PBEsol+DMFT gives ruthenium substituting for rhodium (Ru<sub>Rh</sub>) in Mg<sub>2</sub>RhAl<sub>3</sub> (space group R-3m) (1/4 substitution) a largest lasting moment of a d shell in the paramagnet of 0.076 μB and a largest instantaneous moment of a d shell of 1.347 μB.

optPBE-vdW predicts that LaIr<sub>2</sub>Ga<sub>2</sub> (space group P4/nmm) has a density of states within about 0.4 eV of the Fermi level of 0.517 states/eV per atom.

LDA gives copper substituting for gallium (Cu<sub>Ga</sub>) (4-fold site) in Ca<sub>2</sub>ZnGa<sub>3</sub>Al<sub>4</sub> (space group P-4m2) (1/12 substitution) (remark: doubtful) a density of states within about 0.4 eV of the Fermi level of 0.245 states/eV per atom.

PBEsol gives a neutral tellurium monovacancy (V<sub>Te</sub>) (site 1 of 6) in Cd<sub>6</sub>HgSeTe<sub>6</sub> (space group R3m) (42-atom simulation cell) a calculated widest gap near the Fermi level of 0.213 eV and a calculated gap between filled and empty levels of 0.213 eV.

HSE06 gives a neutral tungsten monovacancy (V<sub>W</sub>) in TiNbWRu (space group Pmmm) (32-atom simulation cell) a density of states within about 0.4 eV of the Fermi level of 0.535 states/eV per atom.

PBEsol predicts that CsKSc<sub>2</sub>Te<sub>4</sub> (space group C2/m) (remark: doubtful) has a mean electron effective mass of 0.61 electron masses.

PBEsol gives LaPtPd4 (space group Cmmm) a volume of 18.0 Å³ per atom.

HSE06 gives the (010) surface of V4Pd (space group Fmmm) (6.4 Å film) a density of states within about 0.2 eV of the Fermi level of 0.734 states/eV per atom.

HSE06 predicts that AuCu<sub>2</sub>Sn<sub>4</sub> (space group R-3m) has a calculated band gap of 0.00 eV.

SevenNet-0 (machine-learned potential) gives manganese substituting for copper (Mn<sub>Cu</sub>) in Rh<sub>2</sub>CuAl (space group Fm-3m) (1/8 substitution) a substitution energy of -0.51 eV.

SOGGA gives a (10-10) film of Mg3Ir2PdIn3 (about 13 Å thick (on the ordered crystal's own axes), with Al for the outermost In) a density of states within about 0.2 eV of the Fermi level of 0.425 states/eV per atom.

MACE-MPA-0 (machine-learned potential) gives zirconium substituting for magnesium (Zr<sub>Mg</sub>) (4-fold site) in Mg<sub>2</sub>SiO<sub>4</sub> (space group Cmc2<sub>1</sub>) (1/12 substitution) a substitution energy of 1.73 eV.

LDA gives arsenic substituting for cobalt (As<sub>Co</sub>) (6-fold site) in Ti<sub>4</sub>Co<sub>7</sub>Ge<sub>6</sub> (space group Im-3m) (1/14 substitution) (remark: doubtful) a net spin moment of the cell of 0.029 μB.

vdW-DF2 gives a neutral antimony monovacancy (V<sub>Sb</sub>) in Ba<sub>5</sub>Sb<sub>3</sub> (space group P6<sub>3</sub>/mcm) (32-site supercell, μ_Sb at the Sb-rich limit) (remark: doubtful: it includes the strain energy of another functional's geometry) a formation energy of 4.32 eV.

r2SCAN predicts that a neutral B interstitial in ScZnIn2 (space group P4/mmm) (32-atom cell, from the pure elements) (remark: doubtful) has a formation energy of 1.54 eV.

HISS gives the (110) surface plane of TaO (space group Pm-3m) (15.8-Å-thick slab) a calculated band gap of 0.00 eV.

HSE06 gives the (10-10) surface plane of Mo<sub>3</sub>Co<sub>3</sub>Al<sub>2</sub> (space group R32) (4.0-Å-thick slab) a work function of 4.19 eV.

HSE06 gives the (11-20) surface plane of SrNi<sub>2</sub>F<sub>6</sub> (space group P-31m) (5.2-Å-thick slab) a mean distance to the nearest neighbour of 1.977 Å, a distance between the film's outermost nuclei of 4.129 Å and a shortest distance between two atoms of 1.877 Å.

HSE06 gives the (010) surface plane of AgHg<sub>2</sub>InS<sub>4</sub> (space group Cm) (4.1-Å-thick slab) an ionization potential of 6.50 eV.

r2SCAN gives the (001) surface plane of Sc<sub>2</sub>Zr<sub>3</sub>Ni<sub>2</sub> (space group C2/m) (15.0-Å-thick slab) a mean distance to the nearest neighbour of 2.576 Å, a distance between the film's outermost nuclei of 13.52 Å and a shortest distance between two atoms of 2.443 Å.

HSE06 predicts that the (10-10) surface plane of V<sub>2</sub>W (space group P-3m1) (3.7-Å-thick slab) (remark: doubtful: it includes the strain energy of another functional's geometry) has a surface energy of 2.95 J/m².

r2SCAN+rVV10 predicts that NiAu4Ag (space group P4/mmm) has a volume of 16.0 Å³ per atom.

HSEsol predicts that a neutral selenium monovacancy (V<sub>Se</sub>) (site 1 of 4) in Mg<sub>3</sub>Al<sub>2</sub>Se<sub>6</sub> (space group R3) (33-atom simulation cell) has a calculated widest gap near the Fermi level of 2.767 eV and a calculated gap between filled and empty levels of 2.767 eV.

HSE06 predicts that the (010) surface of Mn5FeCo6 (space group Cmmm) (11.9 Å film) has a net magnetic moment of 2.62 μB per atom.